HSE06 predicts that LiZrPdAl in P4/nmm has a calculated E$_{g}$ of 0.00 eV.